Calculations on Nb2Fe3Ge (P63/mmc) with r²SCAN (remark: metallic, and in good metals electrons carry most of the heat) yield a B/G ratio of 1.89, a longitudinal sound velocity vL of 5.92 km/s, a shear sound velocity of 3.30 km/s, a Debye sound velocity vD of 3.67 km/s, a Debye temperature TD of 455 K and a lower limit of lattice thermal conductivity of 1.2 W/m·K.
Calculations on Ga2TeS2 (Cc) with r2SCAN+rVV10 yield an average Bader charge of Ga of 1.08 e, an average Bader charge of Te of -0.39 e and an average Bader charge of S of -0.89 e.